First-principles data

With r²SCAN, we obtain for a neutral Mg vacancy in Mg2Zn3Al (R-3m) (24-atom cell) a mean outward shift of the defect site's first shell of neighbours of -0.012 Å and a largest shift of a host atom of 0.131 Å.

With SG4, we obtain for Si substituting for Sn in YRh5SnP2 (P4/mmm) (1 in 4) a density of states within about 0.4 eV of the Fermi level of 0.425 states/eV per atom.